Task: estimate the DFT-r2SCAN result for a Ga atom (bonded to 4 O at 1.81 to 1.91 Å) (the lower in coupling of 2 such) in amorphous InGaZnO4 (cooled at 270 K/ps) (defect-free, quenched sample 6) (remark: such values missed their lab check; a learned potential made the glass).
Answer: ⁷¹Ga C_Q 12.6 MHz and η (EFG) 0.52

Task: estimate the HSE06 on r2SCAN geometries result for a Ga atom (bonded to 4 O; 3.87 Å from the defect) at interstitial H (charge -1; as H on metal; nearest metals Ga at 1.6 Å, Ga at 2.4 Å, Zn at 2.4 Å, Ga at 2.8 Å and Zn at 2.9 Å) in amorphous mixed oxide of indium, gallium and zinc in the atomic proportions 1:3:2 (remark: such values missed their lab check; a learned potential made the glass; usually not the lowest form at this charge; includes a lasting rearrangement of the glass).
Answer: ⁷¹Ga C_Q 16.3 MHz

Q: What does DFT-r2SCAN give for a Ga atom (bonded to 4 O at 1.85 to 1.93 Å) in amorphous Ga2O3 (defect-free, quenched sample 3) (remark: such values missed their lab check; a learned potential made the glass)?
A: The ⁷¹Ga C_Q is 24.8 MHz and the η (EFG) is 0.61.

Q: What does LAK on r2SCAN geometries give for a Ga atom (bonded to 5 O at 1.87 to 2.24 Å) in amorphous In-Ga-Zn oxide (In:Ga:Zn = 2:2:1) (defect-free, quenched sample 2) (remark: such values missed their lab check; a learned potential made the glass)?
A: The ⁷¹Ga C_Q is -23.0 MHz.

Task: estimate the HSE06 on r2SCAN geometries result for a Ga atom (bonded to 4 O; 3.80 Å from the defect) at an O vacancy holding one H (charge -1; as H on metal; the missing O was bonded to 3 In; nearest metals In at 1.5 Å, In at 2.2 Å, Ga at 2.5 Å, In at 2.7 Å and In at 3.5 Å) in amorphous mixed oxide of indium, gallium and zinc in the atomic proportions 3:1:2 (remark: such values missed their lab check; a learned potential made the glass; it may ionize in a larger cell; metals trap two of the electrons, and in HSE06 such forms are almost never as stable as charge +1; includes a lasting rearrangement of the glass; the sign means little, as η is near 1).
Answer: ⁷¹Ga C_Q -18.4 MHz

Q: What does LAK on r2SCAN geometries give for a Ga atom (bonded to 4 O; 3.44 Å from the defect) at an O vacancy (charge +2; the missing O was bonded to 1 Ga and 2 Zn; nearest metals Zn at 2.5 Å, Zn at 2.5 Å, Ga at 2.9 Å, Ga at 3.1 Å and Ga at 3.4 Å) in Ga-Zn-O in the amorphous phase (Ga:Zn at. ratio 1:2) (remark: such values missed their lab check; a learned potential made the glass; includes a lasting rearrangement of the glass; the sign means little, as η is near 1)?
A: The ⁷¹Ga C_Q is 11.6 MHz.

Q: What does HSE06 on r2SCAN geometries give for a Ga atom (bonded to 4 O; 3.67 Å from the defect) at an O vacancy (charge 0; the missing O was bonded to 2 In and 2 Zn; nearest metals In at 1.6 Å, Zn at 1.8 Å, Zn at 2.1 Å, In at 2.3 Å and Ga at 3.7 Å) in amorphous mixed oxide of indium, gallium and zinc in the atomic proportions 5:1:6 (remark: such values missed their lab check; a learned potential made the glass)?
A: The ⁷¹Ga C_Q is 33.3 MHz.

Task: estimate the DFT-r2SCAN result for a Ga atom (bonded to 4 O; 2.39 Å from the defect) at interstitial H (charge -1; as a hydroxyl; nearest metals Ga at 2.4 Å, In at 2.8 Å, In at 3.0 Å, In at 3.1 Å and In at 3.1 Å) in amorphous In-Ga-Zn oxide (In:Ga:Zn = 10:1:1) (remark: such values missed their lab check; a learned potential made the glass; metals trap two of the electrons, and in HSE06 such forms are almost never as stable as charge +1; includes a lasting rearrangement of the glass).
Answer: ⁷¹Ga C_Q 12.1 MHz and η (EFG) 0.78

Task: estimate the LAK on r2SCAN geometries result for a Ga atom (bonded to 6 O; 3.60 Å from the defect) at interstitial H (charge +1; as a hydroxyl; nearest metals Ga at 2.4 Å, In at 2.5 Å, Ga at 2.6 Å, In at 2.7 Å and Ga at 2.8 Å) in In-Ga-O in the amorphous phase (In:Ga at. ratio 1:2) (remark: such values missed their lab check; a learned potential made the glass).
Answer: ⁷¹Ga C_Q -26.1 MHz

Task: estimate the LAK on r2SCAN geometries result for a Ga atom (bonded to 5 O; 3.82 Å from the defect) at an O vacancy holding one H (charge -1; as H on metal; the missing O was bonded to 3 Ga; nearest metals Ga at 1.8 Å, Ga at 1.9 Å, Ga at 2.2 Å, Ga at 3.3 Å and Ga at 3.9 Å) in In-Ga-O in the amorphous phase (In:Ga at. ratio 1:5) (remark: such values missed their lab check; a learned potential made the glass; metals trap two of the electrons, and in HSE06 such forms are almost never as stable as charge +1).
Answer: ⁷¹Ga C_Q -9.9 MHz

Q: What does DFT-r2SCAN give for a Ga atom (neighbours O at 1.79, 1.87, 1.89 and 2.01 Å; nearest metal Zn at 2.77 Å; 2.5 Å from the defect) at an O vacancy (charge +2; the missing O was bonded to 3 Ga; nearest metals Ga at 2.5 Å, Ga at 2.7 Å, Ga at 3.3 Å, Zn at 3.3 Å and Zn at 3.4 Å) in amorphous mixed oxide of indium, gallium and zinc in the atomic proportions 1:2:1 (remark: such values missed their lab check; a learned potential made the glass; includes a lasting rearrangement of the glass; the sign means little, as η is near 1)?
A: The ⁷¹Ga C_Q is -28.6 MHz and the η (EFG) is 0.90.

Task: estimate the LAK on r2SCAN geometries result for a Ga atom (bonded to 4 O; 3.55 Å from the defect) at an O vacancy holding one H (charge +1; as H on metal; the missing O was bonded to 3 Ga; nearest metals Ga at 2.0 Å, Ga at 2.4 Å, Ga at 2.5 Å, Ga at 3.1 Å and Zn at 3.5 Å) in amorphous Ga-Zn oxide (Ga:Zn = 5:1) (remark: such values missed their lab check; a learned potential made the glass).
Answer: ⁷¹Ga C_Q 6.4 MHz